First-principles data

Ba₂ZrTiO₆ (Fm3̄m, no. 225) | rigid-ion Morse (force field) | mixing enthalpy with respect to Pm3̄m BaTiO₃ and Pm3̄m BaZrO₃: -9.633 meV/atom
Ba₄Zr₃TiO₁₂ (Im3̄m, no. 229) | r²SCAN+D3(BJ)-ATM | mixing enthalpy with respect to Pm3̄m BaTiO₃ and Pm3̄m BaZrO₃: 7.793 meV/atom